Calculated properties

rev-vdW-DF2 run on Al(C2H5)3F adsorbed on the Al-terminated Al3Ti(110) surface finished: shortest bond from adsorbate F to surface Al = 1.83 Å, longest Al-C bond length within the adsorbate = 2.04 Å, longest C-C bond length within the adsorbate = 1.54 Å, Al-F bond length within the adsorbate = 1.89 Å
r2SCAN+rVV10 run on HF adsorbed on fluorinated α-Al2O3(0001), with 5.1 terminal F and 5.1 bridging F per nm², coverage 0.73 per nm², intact (remark: a bond of the surface opens) finished: shortest bond from adsorbate F to surface Al = 1.88 Å, shortest hydrogen bond (F-H···F, from the adsorbate's H to the acceptor) = 1.38 Å, largest change in F-H bond length on adsorption = 0.083 Å